Computed values

r²SCAN predicts that Ag2Pt3 (P-3m1, trigonal) has an electrons per atom (filled shells, Pt 5d) of 9.0, a band centre from the Fermi level (filled shells, Pt 5d) of -2.86 eV, an electrons per atom (filled shells, Ag 4d) of 9.8 and a band centre from the Fermi level (filled shells, Ag 4d) of -4.43 eV.

r²SCAN+rVV10 gives C12H14N6Ni (P-1, triclinic) a nearest neighbours (N–H) of 1.03 Å, a nearest neighbours (C–H) of 1.08 Å, a nearest neighbours (C–N) of 1.16 Å, a nearest neighbours (C–C) of 1.39 Å and a nearest neighbours (Ni–C) of 1.83 Å.

r²SCAN predicts that Cu4Pd5W (P4/mmm, tetragonal) has a permittivity at 633 nm (ε1) of -6.7 and a permittivity at 633 nm (ε2) of 21.

r²SCAN gives PuNiRbS3 (Cmcm, orthorhombic) a mean Bader charge (Rb) of 0.84 e, a mean Bader charge (Ni) of 0.54 e, a mean Bader charge (Pu) of 1.86 e and a mean Bader charge (S) of -1.08 e.

r²SCAN predicts that Y5Ga2Ge (I4/mcm) has an interband ε2 (3 eV) of 8.2 and an interband ε2 (5 eV) of 8.1.

r²SCAN gives Ir5CoW2 (Amm2, orthorhombic) a mean Bader charge (W) of 1.27 e, a mean Bader charge (Co) of 0.28 e and a mean Bader charge (Ir) of -0.56 e.

HSE gives K3Sr3OsO8 (R-3m) a calculated least direct gap of 1.32 eV.

r²SCAN+rVV10 predicts that BaAgBiSe3 (P21/m) has a mean Bader charge (Ag) of 0.19 e, a mean Bader charge (Ba) of 1.45 e, a mean Bader charge (Bi) of 1.20 e and a mean Bader charge (Se) of -0.95 e.

r²SCAN+rVV10 shifted to the HSE06 gap predicts that ScCsGeSe3 (P2_1/m, monoclinic) has a refractive index at long wavelengths of 2.70, an electronic permittivity of 7.29, a refractive index at 589 nm of 3.33, a birefringence at long wavelengths of 0.505, a birefringence at 589 nm of 1.623 and an onset of direct absorption at 1 per μm of 1.66 eV.

r²SCAN gives Am2PoO2 (I4/mmm) a volume of 21 Å³/atom.

r²SCAN+rVV10 predicts that C17H16Br2N2 (P2_1, monoclinic) has an energy above hull of 253 meV/atom, a cohesive energy of 4.90 eV/atom and a density of 1.84 g/cm³.

r²SCAN gives Ti3BBi (P6_3/mmc, hexagonal) a formation energy of -0.4 eV/atom.

r²SCAN+U gives VTaScO6 (P4_2nm, tetragonal) a volume of 11 Å³/atom.

r²SCAN gives TiZr2MgN (P4/mmm, tetragonal) a wavelength (dip in reflectance) of 570 nm and a reflectance (dip in reflectance) of 48 %.

r²SCAN predicts that RuCo2ScB (P4/mmm, tetragonal) has a site moments (Sc) of -0.17 μB, a site moments (Co) of 1.17 μB, a site moments (Ru) of 0.07 μB and a site moments (B) of -0.07 μB.

r²SCAN gives Al3CrSc2 (P6_3/mmc, hexagonal) an interband ε2 (3 eV) of 12 and an interband ε2 (5 eV) of 10.

r²SCAN predicts that PtLaBa2O6 (Fm-3m, cubic) has a colour CIELAB (L*) of 41, a colour CIELAB (a*) of -3, a colour CIELAB (b*) of -4 and a colour CIELAB (C*) of 5.

r²SCAN+rVV10 gives C15H12N4O (P-1, triclinic) a mean Bader charge (C) of 0.28 e, a mean Bader charge (H) of 0.07 e, a mean Bader charge (O) of -1.17 e and a mean Bader charge (N) of -0.99 e.

r²SCAN predicts that ScCo3Ge2 (P6/mmm) has a width of hyperbolic range of 0.00 eV and a mean interband ε2 from 800 to 2500 nm of 39.

r²SCAN+rVV10 predicts that NpY3Tl3Se8 (R-3m, rhombohedral) has a mean electron effective mass of 4.30 m_e.

r²SCAN+rVV10 shifted to the HSE06 gap predicts that CH6MnN10 (P2_1/c, monoclinic) has a refractive index at 589 nm (along b) of 1.65, a refractive index at 589 nm (at 33° from a) of 1.88 and a refractive index at 589 nm (at 20° from c) of 2.19.

r²SCAN predicts that Sc2Co5AlB2 (P4/mbm) has a plasma frequency of 1.69 eV, a rms Fermi velocity of 2.32 ×10⁵ m/s, a resistivity times mean free path of 42.7 ×10⁻¹⁶ Ω m², a lowest plasma frequency of 1.20 eV, a highest plasma frequency of 2.40 eV and a resistivity times mean free path along best axis of 23.0 ×10⁻¹⁶ Ω m².

r²SCAN+rVV10 gives MgHgSe2 (Cm) a hole mass (along b) of 0.30 m_e, a hole mass (at 20° from the normal to the ab plane) of 1.3 m_e and a hole mass (at 5° from [10−1]) of 4.1 m_e.

r²SCAN+U shifted to the HSE06 gap predicts that FeSn2V3P6O24 (P1, triclinic) has a calculated onset above band gap of 0.03 eV, an onset of direct absorption at 10 per μm of 2.16 eV, a direct absorption at 589 nm of 0.00 per μm and an efficiency of an ideal solar cell 0.5 μm thick by direct absorption of 15.2 %.

r²SCAN predicts that Zn3Au2Sr (C2/m, monoclinic) has a field gradient Vzz (Sr) of 3.55 ×10²¹ V/m², a field gradient's asymmetry (Sr) of 0.87, a quadrupole coupling size (Sr) of 26.2 MHz and a highest NQR line (Sr) of 4.08 MHz.

r²SCAN gives Li2KAs (Pmmn, orthorhombic) a mean electron effective mass of 0.29 m_e.

r²SCAN gives PdIrMg2 (P4/mmm, tetragonal) an electrons per atom (filled shells, Ir 5d) of 8.6, a band centre from the Fermi level (filled shells, Ir 5d) of -1.96 eV, an electrons per atom (filled shells, Pd 4d) of 9.6 and a band centre from the Fermi level (filled shells, Pd 4d) of -2.98 eV.

r²SCAN+rVV10 predicts that Ga12Ag2Te19 (P1, triclinic) has an electrons per atom (filled shells, Ag 4d) of 9.9, a band centre from the valence band top (filled shells, Ag 4d) of -3.57 eV, an electrons per atom (filled shells, Ga 4s) of 1.2, a band centre from the valence band top (filled shells, Ga 4s) of -7.11 eV, an electrons per atom (filled shells, Ga 4p) of 1.9 and an electrons per atom (filled shells, Te 5s) of 1.7.

r²SCAN predicts that adamite (Zn2AsO5H) has a mean Bader basin volume (Zn) of 9.5 Å³, a mean Bader basin volume (H) of 2.9 Å³, a mean Bader basin volume (As) of 7.7 Å³ and a mean Bader basin volume (O) of 14.6 Å³.

r²SCAN+rVV10 predicts that InY3Te6 (Cmc2_1, orthorhombic) has a nearest neighbours (In–Te) of 2.76 Å and a nearest neighbours (Y–Te) of 3.04 Å.

r²SCAN gives Zn4Cu2Pt3 (C2/m, monoclinic) an elastic constant (C44) of 73.8 GPa, an elastic constant (C55) of 39.8 GPa, an elastic constant (C66) of 70.3 GPa, an elastic constant (C15) of 20.9 GPa, an elastic constant (C25) of -5.9 GPa and an elastic constant (C35) of -16.8 GPa.

r²SCAN shifted to the HSE06 gap gives IrSrIO6 (P312, trigonal) a refractive index at 589 nm (across c) of 2.94 and a refractive index at 589 nm (along c) of 1.98.